{"compound": "Cd3Zn4O7", "space_group": "R3m", "system": "neutral Cd vacancy (site 2 of 3), 42-atom cell", "method": "r²SCAN+rVV10", "remark": "doubtful", "total spin moment m_s of the cell [μB]": 1.971}
{"compound": "Ga₈Ge₃O₄Si", "space_group": "#5", "method": "DFT (r2SCAN)", "average distance from Si to its 4 nearest neighbors [Å]": 2.373, "average distance from Ge to its 4 nearest neighbors [Å]": 2.401}